Q: What does HSE06 hybrid DFT give for C at an interstitial site near the interface between (1-100)-oriented 4H-SiC and its SiO2 overlayer (5.1 Å into the amorphous SiO2 from interface 2, bonded to 1 O + 1 Si at charge +2, bonded to 1 O + 2 Si at charge -2) (remark: one site in one model; one charge is only metastable; includes a wider rearrangement of the stack; its depth differs with its charge; this method missed its lab check)?
A: The vertical transition level for charge -2 to -1 above the VBM of 4H-SiC is 3.26 eV, the lattice relaxation energy following the vertical -2 → -1 transition is 1.36 eV and the mass-weighted displacement ΔQ between charge states -1 and -2 is 3.2 amu^½ Å.